We ran B2GP-PLYP-D3(BJ)//ωB97X-D3(BJ) on dissociative electron attachment to gas-phase NbOF2 yielding NbF2⁻ + O (remark: not checked against measurements) and found that its thermochemical threshold energy at 0 K is 6.38 eV.

We ran r²SCAN+rVV10 on a perovskite (SrTiO3)_8 cell with 1 O missing and Sc occupying 2 of the Ti positions (stress-free P1 cell, most stable ordering found, pseudocubic frame with a ≤ b ≤ c) (remark: not checked against measurements; omits the quantum motion that keeps real SrTiO3 non-polar; includes local shifts around the defects) and found that its mean polar displacement of Ti along a is 0.050 Å, its mean polar displacement of Ti along b is 0.034 Å and its mean polar displacement of Ti along c is 0.020 Å.

We ran PBEsol + Boltzmann transport on H/fcc Cu(110) (ordered, one H atom per 1×1 cell) ((1×1) slab) (remark: the same calculation in r2SCAN missed its lab check; the layer's order was imposed; the layer has no moiré or disorder to scatter from) and found that its diffuseness 1 - p of electron scattering (share of drift momentum lost, 0 if specular) is 0.575, its added resistivity times thickness per surface of a thick film (averaged over current directions) is 7.53 μΩ cm nm, its added resistivity times thickness per surface of a thick film (current along [1-10]) is 5.15 μΩ cm nm and its added resistivity times thickness per surface of a thick film (current along [001]) is 9.91 μΩ cm nm.

We ran DFT-r2SCAN on hcp Ru(0001) with a flat, clean surface (slab supercell with a 101 Å² surface area per side) and found that its relaxation of the top interlayer spacing (negative if it contracts) is -3.8 %.

When the reaction Si-N + H2S → Si-SH + H-N of one molecule with one Si-N bond in vitreous Si3N4 (one scissile bond of 1.78 Å selected for a low-lying transition state, with 4 N around the target Si and 3 Si around the leaving N, whose other bonds are at 108° and 112° to it) is calculated with PBE0-D3(BJ) on r²SCAN+rVV10 geometries (remark: a learned potential made the glass; the molecule splits at another bond first; the attacked bond doesn't fully break), the calculated gap of the cell at Γ (in the product) is 4.82 eV.

We ran r²SCAN-D4//ωB97X-D3(BJ) on the gas-phase ion-pair formation e⁻ + Se(SMe)2 → Se(SMe)⁺ + SMe⁻ + e⁻ (remark: not checked against measurements) and found that its thermochemical threshold energy at 0 K is 8.84 eV.

We ran rev-vdW-DF2 on orthorhombic scandium phosphide (Sc3P2) in Pnma (remark: not checked against measurements) and found that its formation energy (from solid Sc and black phosphorus) is -1.35 eV/atom.

We ran r²SCAN+rVV10 with PBEsol's Born charges and ε∞ on Ca-alloyed rock-salt MgO containing 8 Ca in place of Mg per 16 formula units (single quasirandom supercell, lattice fixed at its zero-stress parameters, P1 symmetry, a ≤ b ≤ c in pseudocubic notation, single-domain state at 0 K) (remark: not checked against measurements; r2SCAN+rVV10 misses the rise in permittivity seen in real (Be,Mg)O films) and found that its permittivity between fields of ±1 MV/cm (along a) is 31.3, its polarization induced by 1 MV/cm (along a, in the stiffer sense) is 2.23 μC/cm², its energy density stored at 1 MV/cm (along a, in the stiffer sense) is 1.02 J/cm³, its polarization induced by 1 MV/cm (along a, in the softer sense) is 3.13 μC/cm² and its energy density stored at 1 MV/cm (along a, in the softer sense) is 1.53 J/cm³.

When S-covered RuAl(110) at a coverage of 8.0 S atoms/nm², starting from the clean surface (1.00 nm² slab cell) is calculated with r²SCAN+rVV10 (remark: r2SCAN+rVV10's magnetism here may be an artefact), the number of broken back bonds in the cell is 0.0.

We ran DFT-r2SCAN on Si in Fd-3m (in uniaxial strain normal to (100), lateral lattice held) and found that its strain energy (at 36% tensile strain) is 944.8 meV/atom.

When the gas-phase reaction NbOF3 → NbOF2 + F is calculated with ωB97M-V//PBE0-D3(BJ) (remark: not checked against measurements), the bond dissociation enthalpy at 298 K is 600.9 kJ/mol, the Gibbs energy of reaction at 298 K and 1 bar is 555 kJ/mol, the Gibbs energy of reaction at 500 K and 1 bar is 524 kJ/mol and the Gibbs energy of reaction at 700 K and 1 bar is 493 kJ/mol.

We ran optB88-vdW//r²SCAN+rVV10 on the reaction Mo(C6H6)2 → C12H11Mo* + H* (by C-H scission, on the surface's metal atoms) at a full inhibitor layer of acetylacetone (enol) (bound by Hacac → C5H7O2* + ½ H2; 3.4 per nm²) on clean TiN(100) (in-plane cell area 1.78 nm²) (remark: not checked against measurements; from a constrained structure, not a true saddle; its electronic state is in doubt) and found that its activation barrier (from the adsorbed state) is 5.36 eV.

When F on O's site next to O on N's site in Si2N2O in Cmc21 (in its lowest form at each charge) is calculated with DFT-HSE06 (remark: not checked against measurements), the change in formation energy at a hydrostatic volume change of -1.5% (charge 0) is -38 meV, the change in formation energy at a hydrostatic volume change of +1.5% (charge 0) is 43 meV, the change in formation energy at -2% biaxial strain in the (001) plane (charge 0) is -173 meV, the change in formation energy at +2% biaxial strain in the (001) plane (charge 0) is 134 meV, the change in formation energy at -1% strain under uniaxial stress along [100] (charge 0) is -121 meV and the change in formation energy at +1% strain under uniaxial stress along [100] (charge 0) is 115 meV.

We ran transition-state theory on rev-vdW-DF2//r²SCAN+rVV10 on the reaction [C6H5N]H* + Hf(NMe2)4 → [C6H5N]Hf(NMe2)3* + HNMe2 (Hf(NMe2)4 = tetrakis(dimethylamido)hafnium) at a full inhibitor layer of aniline (bound by aniline → C6H6N* + H*; 4.5 per nm²), less one molecule per cell, on bare C54-TiSi2(001) (1.57 nm² cell, gas at 10 Pa) (remark: not checked against measurements; the slab has a lower form; with estimated vibrations) and found that its Arrhenius activation energy of the reaction from the adsorbed state (250 °C) is 1.65 eV and its log10 of the rate constant of the reaction from the adsorbed state in s⁻¹ (250 °C) is -7.7.

We ran harmonic transition-state theory on rev-vdW-DF2 on the reaction CCC* → C2* + C* on Si-terminated NbSi2(10-12) (remark: this method missed its lab check on barriers; the saddle has no imaginary mode on a rigid slab; the barrier may be too low, as DFT didn't follow the whole path) and found that its log10 of the backward rate constant in s⁻¹ (300 °C, per site at unit coverages) is 1.9.

When initially bare monoclinic HfO2(-111), after adsorbing 1.5 HBr per nm² (1.31 nm² cell) is calculated with r²SCAN+rVV10, the mean Bader charge (added H bonded to 1 O) is 0.60 e and the mean H-O bond length (added H bonded to 1 O) is 0.963 Å.

We ran TASK on interstitial-type O defect near the boundary of non-crystalline HfO2 on non-crystalline InGaZnO4 (1.8 Å into the amorphous HfO2 from interface 1, bonded to 3 Hf at charge +2, bonded to 1 Ga + 2 Hf + 1 In at charge -2) (remark: one site in one model; one charge is only metastable; the defect moves or rebonds away from this site; the same calculation in HSE06 missed its lab check) and found that its transition level above valence band of amorphous InGaZnO4 (+1/0) is -0.13 eV.

When an H atom (of a hydroxyl; nearest O at 0.965 and 2.66 Å; its O has Zn at 2.04 Å (which has 4 O), In at 2.20 Å (6 O), Zn at 2.25 Å (4 O)) at interstitial H (charge +1; as a hydroxyl; nearest metals Zn at 2.6 Å, In at 2.7 Å, Zn at 2.8 Å, In at 2.9 Å and In at 3.2 Å) in non-crystalline In-Zn oxide of metal composition In:Zn = 5:1 is calculated with DFT-r2SCAN (remark: such values missed their lab check, which had only other elements; a learned potential made the glass), the quadrupole coupling C_Q of ²H is 0.308 MHz and the field-gradient asymmetry η is 0.04.

When Al(C2H5)Cl2* on Al-terminated Al3Ti(110) is calculated with optB88-vdW//rev-vdW-DF2 (remark: the same calculation in rev-vdW-DF2 missed its lab check), the adsorption energy (negative if bound) is -1.83 eV and the formation energy (against Al(s), CH4(g), HCl(g) and H2(g)) is -2.84 eV.

When Pt on Al's site at the coherent twin boundary on (111) in Al in Fm-3m is calculated with r²SCAN (VASP), the relaxation volume (far from the fault) is -4.5 Å³.

We ran HSE06 (relaxed in HSE06) on an interstitial O2 molecule in a-InGaZnO of composition In:Ga:Zn = 3:2:1 (site: beside a void, form at q = 0: triplet O2, metal bonds: none on either O, EC − EF = 0 eV, reference: O2(g)) (remark: a learned potential made the glass; not checked against measurements, and a related check on crystals missed; without dispersion; one site in one model; includes a lasting rearrangement of the glass) and found that its formation energy (charge -2) is 0.32 eV.

We ran rev-vdW-DF2 on EtI adsorbed on bare β-Mo2N(001) (molecular adsorption, coverage 0.69 nm⁻²) (remark: the surface is metastable, as it has a lower form; at best metastable, as a reacted form is lower in r2SCAN+rVV10) and found that its shortest bond from adsorbate I to surface Mo is 2.87 Å.

We ran RPBE//rev-vdW-DF2 on PF3 adsorbed on Rh(111) (remark: the same calculation in rev-vdW-DF2 missed its lab check on binding energies) and found that its harmonic free energy of adsorption at 10 Pa (200 °C) is 0.08 eV, its harmonic free energy of adsorption at 10 Pa (300 °C) is 0.33 eV and its harmonic free energy of adsorption at 10 Pa (400 °C) is 0.57 eV.

We ran RPBE//r²SCAN+rVV10 on the reaction AlCl3(g) + NH2* → NH(AlCl2)* + HCl(g) (exchange with a surface group; the two bonds swap partners) at a surface Ga atom on otherwise clean GaN(10-10) surface (H* on an N next to the site, 1.32 nm² cell) (remark: not checked against measurements) and found that its adsorption energy before reaction (negative if bound) is -1.94 eV and its reaction energy (from the separated reactants to the separated products) is -0.54 eV.

When the reaction Hf(MeCp)2Me(OMe) → C14H19HfO* + H* (by C-H scission; Hf(MeCp)2Me(OMe) = methoxo(methyl)bis(methylcyclopentadienyl)hafnium) at a full inhibitor layer of 3-hexyne (bound by hexyne → C6H9* + ½ H2; 3.4 per nm²) on pristine W(110) (in-plane cell area 1.48 nm²) is calculated with r²SCAN+rVV10 (remark: not checked against measurements), the transition-state energy (relative to the separated reactants) is 1.27 eV, the activation barrier (from the adsorbed state) is 2.01 eV and the shift of the transition-state energy by the inhibitor (inhibited less uninhibited surface, each at its best site) is 4.21 eV.

When polar o-Hf0.5Zr0.5O2 with 12.5% of the cations replaced by Ce (stress-free boundary conditions, one quasirandom Hf14Zr14Ce4O64 simulation cell, whole-cell polarization switching that swaps polar and spacer layers) is calculated with DFT-PBEsol (remark: not checked against measurements; another path to the same state is lower), the switching barrier is 84.1 meV per formula unit.

We ran PBEsol (partly with r²SCAN force constants) + T-matrix and Boltzmann transport on Pt_Al in aluminum nitride (AlN) (orientationally averaged, 1×10²⁰ cm⁻³ defects in the -3 charge state, Pt displaced from the lattice site on relaxation, without phonon–carrier scattering) (remark: the same calculation in r2SCAN missed its lab check on dopants that give free carriers; the defect's scattering is probably a little low) and found that its reduction of the lattice thermal conductivity at 300 K is 78 % and its added thermal resistivity at 300 K is 11 m K/kW.

We ran ωB97X-D3(BJ) on the gas-phase ligand-exchange reaction SiHCl3 + Zn(C2H5)2 → SiCl3CH2CH3 + ZnH(C2H5) and found that its Si-C distance (new bond in the first product) is 1.84 Å, its Si-C Mayer bond order (new bond in the first product) is 1.13, its Hirshfeld charge on the Si in the first product is 0.36 e, its Zn-H distance (new bond in the second product) is 1.54 Å, its Zn-H Mayer bond order (new bond in the second product) is 0.94 and its Hirshfeld charge on the Zn in the second product is 0.41 e.

We ran optB88-vdW//rev-vdW-DF2 on the reaction MoH2Cp2* → MoHCp2* + H* on Mo(110) precovered with 11.4 O per nm² (slab cell with a surface area of 1.75 nm²) (remark: the same calculation in rev-vdW-DF2 missed its lab check on clean surfaces' barriers; the layer has a lower arrangement that the search missed; the barrier may be far too high, as the path may not begin at the reactant's lowest pose; the layer rearranges into a higher form than its reference, and a lower one may exist; a lower path, on which other bonds change too, may exist; it binds differently on the clean surface) and found that its energy of the transition state less that on the clean surface, both relative to the gas is 3.86 eV.

We ran r²SCAN+rVV10 on Al substituting for Co at the coincidence interface of Si-terminated CoSi2(111) with two sheets of graphene (1 solute atom/1.10 nm², supercell matching 3:7 surface cells, rotation θ = 10.9°, ε(graphene) = 0.1%, 0.1%) (remark: not checked against measurements; an idealized interface, with no sites tried inside the graphene) and found that its segregation energy from a substitutional site in bulk CoSi2 (negative if bound) (most stable site) is -1.65 eV.

When a Ga atom (neighbours O at 1.83, 1.85 and 1.86 Å; nearest metal Zn at 2.88 Å; 1.85 Å from the defect) with the most spin in its sphere at an O vacancy (charge +1; the missing O was bonded to 1 In, 1 Ga and 2 Zn; nearest metals Ga at 1.9 Å, Zn at 2.0 Å, Zn at 2.3 Å, In at 2.8 Å and Ga at 3.5 Å) in amorphous In-Ga-Zn oxide (In:Ga:Zn = 1:3:6) is calculated with HSE06 on r²SCAN geometries (remark: not checked against measurements; a learned potential made the glass; this method's Ga and In couplings were 30 to 70% too small in two measured radicals; the isotropic part lacks core polarization; this form is never the stable one in HSE06), the isotropic ⁶⁹Ga hyperfine coupling is 1014 MHz, the principal ⁶⁹Ga hyperfine value (smallest in size) is 956 MHz, the principal ⁶⁹Ga hyperfine value (middle in size) is 960 MHz and the principal ⁶⁹Ga hyperfine value (largest in size) is 1124 MHz.

We ran r²SCAN+rVV10 on a 4-layer stack of H-MoTe2 in AbA BcB AbA BcB stacking (bottom-up stacking notation, uppercase anions) and found that its spacing between the facing atomic planes of layers 1 and 2 (from the bottom) is 3.569 Å, its spacing between the facing atomic planes of layers 2 and 3 (from the bottom) is 3.565 Å and its spacing between the facing atomic planes of layers 3 and 4 (from the bottom) is 3.570 Å.